Within transition-state theory on r²SCAN+rVV10, butylphosphonic acid adsorbed on clean TiN(100) (in-plane cell area 1.16 nm², pressure of the gas 10 Pa) (remark: not checked against measurements; the adsorbed molecule has all but reacted) is found to have a log10(θ) at adsorption-desorption equilibrium for the intact molecule, 250 °C, reactions ignored of -0.5.
Within optB86b-vdW, a 5-layer stack of BN in Ab Ba Ac Ba Ab stacking (stacking notation starts at the bottom, capitals mark anions) (remark: not checked against measurements) is found to have an interlayer distance between the facing atomic planes of layers 1 and 2 from the bottom of 3.271 angstrom, an interlayer distance between the facing atomic planes of layers 2 and 3 from the bottom of 3.246 angstrom, an interlayer distance between the facing atomic planes of layers 3 and 4 from the bottom of 3.246 angstrom and an interlayer distance between the facing atomic planes of layers 4 and 5 from the bottom of 3.271 angstrom.
Within harmonic transition-state theory on r²SCAN+rVV10//rev-vdW-DF2, the reaction Mo((CH3)3CN)(N(CH3)2)2* → Mo((CH3)3CN)(N(CH3)2)* + N(CH3)2* on Mo(321) (remark: the same calculation in rev-vdW-DF2 missed its lab check on barriers) is found to have a log₁₀ of the forward rate constant kf (s⁻¹) at 200 °C of 10.5, a log₁₀ of the forward rate constant kf (s⁻¹) at 300 °C of 11.0 and a log₁₀ of the forward rate constant kf (s⁻¹) at 400 °C of 11.3.
Within harmonic transition-state theory on optB88-vdW//rev-vdW-DF2, the reaction Al(N(CH3)2)2(Cp)* → Al(N(CH3)2)(Cp)* + N(CH3)2* on Al-terminated RuAl(100) (remark: the same calculation in rev-vdW-DF2 missed its lab check on barriers) is found to have a log₁₀ of the forward rate constant kf (s⁻¹) at 200 °C of 5.2, a log₁₀ of the forward rate constant kf (s⁻¹) at 300 °C of 6.6, a log₁₀ of the forward rate constant kf (s⁻¹) at 400 °C of 7.7, a log10 of the reverse rate coefficient in s⁻¹ per surface site at 300 °C, for unit coverages of the reacting species of 10.1 and a log10 of the reaction probability per gas-surface collision at 300 °C of 0.0.
Within DFT (LDA), monolayer GeSe in the SnS structure (subjected to +4% biaxial strain, after structural optimization of a polar input geometry) (remark: not checked against measurements) is found to have a 2D normal stress along the armchair axis (tension positive, compression negative) of 1.79 N/m and a 2D stress in the zigzag direction (tensile positive) of 2.74 N/m.
An O atom (bonded to 1 In, 1 Ga and 1 Zn; 2.81 Å from the defect) at interstitial H (charge -1; as H on metal; nearest metals In at 1.9 Å, In at 1.9 Å, Zn at 2.7 Å, In at 3.2 Å and In at 3.3 Å) in amorphous In-Ga-Zn-O (In:Ga:Zn = 3:2:1) was studied in DFT (r2SCAN) (remark: not checked against measurements; a learned potential made the glass; usually not the lowest form at this charge; without the cell's charged background, about 0.2 eV higher per unit of positive charge; with the core hole its sign may differ), where its initial-state O 1s core-level shift (CLS) from the mean O binding energy in the defect-free film equals -0.37 eV and its O 1s binding energy shift without final-state effects, relative to the same atom in the absence of the defect equals -0.13 eV.
Within DFT (LDA), an anti-aligned PtS2-on-HfS2 bilayer under in-plane interlayer translation from the AbC AcB to the AbC BaC registry (stacking order: bottom → top, anions: uppercase, in-plane lattices: strained to match) (remark: not checked against measurements) is found to have a lattice parameter a of 3.540 angstrom, a change in the electrostatic potential step (top vacuum minus bottom vacuum) of -191.0 mV, a switchable out-of-plane polarization P_2D (half the absolute change in dipole per area) of 0.845 pC/m, a sliding barrier (out of AbC AcB stacking) of 23.98 meV per unit cell, a sliding barrier per area (out of AbC AcB stacking) of 2.209 meV/Å² and a sliding barrier (out of AbC BaC stacking) of 8.22 meV per unit cell.
the gas-phase dissociative electron attachment e⁻ + CH2C≡CH → CHCCH⁻ + H (parent molecule: propargyl radical) was studied in B2GP-PLYP-D3(BJ)//ωB97X-D3(BJ) (remark: not checked against measurements), where its thermochemical threshold Eth(0 K) equals 3.02 eV.
Within HSE06 ΔSCF on r²SCAN geometries, Nb on W's site in 2H-WSe2 [P63/mmc] (2H polytype, at the measured lattice, charge -1, atom: W with 6 Se at 2.52 to 2.53 Å, 3.3 Å from the defect) (remark: such values missed their lab check, which had only other elements) is found to have a W 4f core-electron binding energy shift (ΔCEBE) relative to the pristine lattice of -0.46 eV.
Within ωB97M-V//r²SCAN+rVV10, the reaction Ru(tmm)(CO)3 → Ru(tmm)(CO)2* + CO (Ru(tmm)(CO)3 = tricarbonyl(trimethylenemethane)ruthenium) at a full inhibitor layer of acetic acid (bound by AcOH + OH* → C2H3O2* + H2O; 0.7 per nm²) on SiOCH, modeled as methylated amorphous SiO2 with 2.8 Si-CH3 and 1.4 OH per nm² (supercell area of 1.45 nm²) (remark: not checked against measurements; an unconfirmed saddle; one patch of a glass that a learned potential made; the slab may have a lower form) is found to have a saddle-point energy relative to the isolated reactants of 1.02 eV, a reaction barrier from the adsorbed state of 1.58 eV and an increase in TS energy caused by the inhibitor, relative to the uninhibited surface, each at its best site of -0.09 eV.
Within r²SCAN+rVV10, HexSH adsorbed on bare Cu(111) (associative (non-dissociative) adsorption at 0.67 nm⁻²) is found to have a minimum S-Cu distance between adsorbate S and surface Cu of 2.31 angstrom, a maximum change in S–C bond length upon adsorption of 0.014 angstrom and a maximum change in C–H bond length upon adsorption of 0.010 angstrom.
An O atom (neighbours In at 2.16 Å (which has 6 O), In at 2.19 Å (5 O), In at 2.21 Å (5 O), In at 2.41 Å (6 O); 1.77 Å from the defect) at an O vacancy (charge +2; the missing O was bonded to 3 In; nearest metals In at 1.7 Å, In at 2.3 Å, In at 2.4 Å, In at 3.1 Å and In at 3.3 Å) in amorphous In-Ga-Zn-O (In:Ga:Zn = 10:1:1) (broadened by 1 eV, energy scale aligned to the experimental peak of ZnO) was studied in r²SCAN with a full core hole (remark: not checked against measurements; a learned potential made the glass; includes a lasting rearrangement of the glass), where its O K-edge XANES peak height (absolute cross section, peak 1 of 2) equals 1.25 Mb and its O K-edge XAS peak cross-section (peak 2 of 2) equals 0.69 Mb.
an O vacancy in amorphous InGaZnO4 (cooled at 270 K/ps) (168-atom sample no. 1, Fermi level at the conduction band minimum, against ½O2) was studied in DFT (r2SCAN) (remark: a learned potential made the glass; not checked against measurements), where its formation energy of the energetically most favourable site, charge 0 equals 2.75 eV.
the gas-phase reaction ZnCl(NHMe) → ZnCl + NHMe was studied in PBE0-D3(BJ) (remark: not checked against measurements), where its bond dissociation enthalpy (BDE) at 298 K equals 288.6 kJ/mol and its entropy of reaction at 298 K and 1 bar equals 150 J/(mol K).
the gas-phase dissociation SiMe2(NMe2)⁻ → SiMe(NMe2) + CH3⁻ was studied in ωB97M-V//ωB97X-D3(BJ) (remark: not checked against measurements), where its energy of dissociation at 0 K equals 2.80 eV.
The ligand transfer F* + Sn(acac)2 → acac* + SnF(acac), which hands acac to a top In atom (originally bonded to 3 O and 3 F) on fluorinated bixbyite In2O3(111) with 3.4 F/nm² (cell area 1.78 nm²) was studied in r²SCAN+rVV10 (remark: this method missed its lab check on barriers; a higher saddle may lie on the way; a lower path may exist; the barrier may be largely the molecule's release from another site), where its energy barrier from the adsorbed state equals 0.91 eV, its ΔETS (relative to the separated reactants) equals -0.67 eV and its reverse activation barrier relative to the adsorbed products equals 1.39 eV.
An O atom (neighbours Ga at 1.88 Å (which has 3 O), In at 2.17 Å (5 O), In at 2.18 Å (6 O), Zn at 2.44 Å (6 O); 3.19 Å from the defect) at an O vacancy holding one H (charge 0; as H on metal; the missing O was bonded to 3 In and 1 Ga; nearest metals Ga at 1.8 Å, In at 2.4 Å, In at 2.5 Å, In at 2.6 Å and Ga at 3.4 Å) in amorphous In-Ga-Zn-O (In:Ga:Zn = 2:1:2) was studied in LAK on r²SCAN geometries (remark: a learned potential made the glass; it may ionize in a larger cell; this form is never the stable one in HSE06), where its s-orbital spin population in the atom's PAW sphere equals 0.006 electrons and its p-orbital spin population in the atom's PAW sphere equals 0.058 electrons.
Within DFT (r2SCAN), a complex of Si-site P and a Si vacancy defect in beta-Si3N4 (charge -3, Cs symmetry, atom: the defect's P, with 4 N as neighbours) (remark: further local modes may be missing) is found to have a highest single-atom vibrational wavenumber with all other atoms frozen of 827 cm⁻¹, an Einstein wavenumber along the intermediate principal axis (all other atoms fixed) of 551 cm⁻¹ and an Einstein-oscillator wavenumber ν̃_E for one atom vibrating along its axis of smallest force constant in an otherwise rigid lattice of 477 cm⁻¹.
Migration of the Al interstitial in ZrN [Fm-3m] was studied in DFT (r2SCAN), where its Bader charge on Al in the most stable configuration equals 2.41 e, its local magnetic moment on Al in the most stable configuration equals 0.0 Bohr magnetons, its relaxation volume Ω_rel of the lowest-energy state equals 17.0 Å3, its shortest Al-N distance in the lowest-energy state equals 1.86 angstrom and its shortest Al-Zr distance in the lowest-energy state equals 2.40 angstrom.
Within ωB97X-D3(BJ), the gas-phase reaction Si(CH3)2(N(CH3)2)2 + HOSiH2OSiH2OH → Si(CH3)2(N(CH3)2)(OSiH2OSiH2OH) + HN(CH3)2 (second reactant: a molecular model of a pair of neighbouring silanols; surface modeled: silica) is found to have a R_Si–N (reacting bond in reactant 1) of 1.73 angstrom, a Mayer's bond order for the reacting silicon-nitrogen bond in the first-listed reactant of 1.09, an atomic charge of Si in the first reactant from Hirshfeld population analysis of 0.43 e, a H–O interatomic distance for the bond undergoing reaction in the second reactant of 0.97 angstrom and a BO_Mayer(H–O) of the reacting bond in reactant 2 of 0.93.
Within DFT-PBEsol, ScPtGe [Pnma] (r2SCAN structure, axes b < a < c) is found to have a Sharvin conductance per unit area through the (111) plane of 0.484 ×10¹⁵ S/m².
Within HSE06//r²SCAN+rVV10, the reaction O(surface) + 2 HF(g) → 2 F(surface) + H2O(g) on initially clean α-Al2O3(0001) surface with 5.1 O atoms per nm² each replaced by 2 F (cell area 1.37 nm²) (remark: not checked against measurements) is found to have a ΔEr averaged over coverage from 0 to this value of -2.41 eV and an incremental reaction energy, averaged from 2.9 per nm² up to this coverage of -2.01 eV.
layered hexagonal (held flat) AlN with In on 8.33% of the cation sites (clamped to the wurtzite phase's (0001) plane at -2% biaxial strain, one quasi-random Al44In4N48 cell) was studied in HSE06 on r²SCAN+rVV10 geometries (remark: this method missed its lab check), where its calculated bandgap (counting any defect levels) equals 4.36 eV.
polar orthorhombic Hf0.75Zr0.25O2 (S.G. 29, Pca21), 1.56% O site vacancies, uncompensated (stress-free, single Hf24Zr8O63 special quasirandom structure, collective polarization reversal through the nonpolar tetragonal intermediate) was studied in HSE06 on r²SCAN+rVV10 geometries (remark: not checked against measurements), where its energy barrier to polarisation reversal, ΔEb equals 67.6 meV per formula unit.